First-principles data

Compound & Case & Functional & Remark & Standard deviation of per-atom O 1s binding-energy shifts in the initial-state approximation [eV] & Minimum minus mean O 1s binding energy in the initial-state approximation [eV] & Highest O 1s binding energy shift from the atoms' average in the initial-state approximation [eV] \\
\hline
amorphous Ga2O3 & 108 O atoms, sample 6, generated by quenching, no defect introduced & r2SCAN meta-GGA & not checked against measurements; a learned potential made the glass & 0.42 & -1.33 & 1.18 \\